Simulation summary

HISS predicts that an As dangling bond backed by one each of As, Ga and In, with a NH2 group added, near the interface of Al2O3 on As-terminated In0.5Ga0.5As(001) (depth 1.3 Å in In0.5Ga0.5As from interface 2, between its lower As-terminated (001) face and Al2O3) (remark: one site in one model; a metastable level in HSE06; a lower structure may be missing; the passivant also bonds to other atoms; the defect moves or rebonds away from this site; its depth differs with its charge; the same calculation in HSE06 missed its lab check) has an E(-1/-2) − E_V, with E_V of In0.5Ga0.5As of 0.81 eV.